* trigonal HgMg₂S₂Se (space group P3m1, trigonal): DFT-LDA incompressibility 56 GPa
* monoclinic Mg₂CdZnO₄ (space group C2/m, monoclinic), +2% biaxial strain in the (100) plane: GGA-PBEsol maximum distance from Mg to its first-shell neighbors 2.246 angstrom, out-of-plane strain ε⊥ for the (100) orientation -1.494 %
* β-BaV₂P₄O₁₄: r²SCAN maximum spin magnetic moment on a single atom 1.850 Bohr magnetons
* tungsten disulfide, isolated sheet: WC (remark: without LO-TO splitting) highest Γ-point phonon frequency 436 cm-1
* HfSnSi2O8 (space group Pmmm): HSE06@PBE calculated smallest direct gap 3.885 eV
* trigonal BaCd₂P₂ (space group P3̄m1, trigonal), on the lattice of BaCd2As2: CHGNet 0.3.0 (machine-learned potential) elastic tensor component C44 7.03 GPa, Poisson's ratio from the Hill-averaged bulk and shear moduli 0.397, longitudinal wave speed cL in a polycrystal 2.785 km s⁻¹, aggregate shear-wave velocity VS 1.150 km s⁻¹, Debye temperature (elastic) 126.3 K
* monoclinic VTiNbO₆ (space group Cm, monoclinic), +3% biaxial strain in the (001) plane: GGA-PBE maximum distance from O to its first-shell neighbors 2.195 angstrom, out-of-plane strain ε⊥ for the (001) orientation -3.449 %
* rhombohedral GaAl₃O₆ (space group R3, rhombohedral): SevenNet-l3i5 (machine-learned potential) average volume per atom 9 A^3/atom
* cubic potassium niobate (space group Pm3̄m, cubic), on the lattice of AgNbO3: revPBE (remark: without LO-TO splitting) highest Γ-point phonon frequency 476 cm-1 [experiment: unstrained KNbO3 (cubic, Pm-3m): highest zone-centre phonon = 815 cm⁻¹ (1180 K, LO3 mode, IR reflectance)]
* orthorhombic HfNbTiO₆ (space group Imm2, orthorhombic): GGA-PBE formation enthalpy -2.8 eV per atom
* MgGeNSb (space group P3m1): GGA-PBE lowest ω_opt(Γ) (< 0 if imaginary) 106.2 cm-1
* orthorhombic HfWCo₂Si₂ (space group Pmc2₁, orthorhombic): WC electronic DOS in a window of about ±0.4 eV centered on the Fermi energy 0.529 states/eV per atom